compound, space group, system, functional, remark, result
Ti2Si, I4/mcm, -, PBEsol+DMFT, -, largest long-lived d-shell local moment in the paramagnetic state 0.115 μB; maximum short-time (τ = 0) d-shell moment 1.645 μB; quasiparticle mass enhancement 1.170
TaWV2S8, #25, +0.8% biaxial strain in the (010) plane, LDA, -, magnetic moment per atom 0.00 μB per atom
TaMnRu2, #123, -, r²SCAN, -, volume per atom 14.7 Å^3/atom
In7N3Sb4, #146, at 2 GPa, HISS+SOC, doubtful, calculated E_g 0.32 eV